{"compound": "GaCaSi", "space_group": "P-6m2", "system": "wavelength: 555, thickness: 10", "method": "PBEsol, for the best-conducting or the mean polarisation", "remark": "above a zero of ε1 at 0.92 eV that is too damped to count", "Epl of the lowest plasmon mode (best-conducting or average polarization) [eV]": 13.58}